Computed values

We ran hybrid DFT (HSE06) on Cl interstitial in amorphous In-Ga-Zn-O (In:Ga:Zn = 1:3:2) (remark: a learned potential made the glass; not checked against measurements; a lower hop is often missed; one hop doesn't show how mobile it is) and found that its σ(E<sub>m</sub>,min) over sites, Cl single hop, q = -1 is 0.70 eV.